DFT results

At the rev-vdW-DF2 level, F/Cu(100) (fluorine overlayer of 10.2 atoms/nm² (6 per cell), most loosely bound atom at its most stable binding site, others left adsorbed) shows a largest atomic displacement in the host lattice caused by all the cell's fluorine atoms together of 0.09 angstrom and a substrate deformation energy per supercell caused by all its F atoms of 0.09 eV.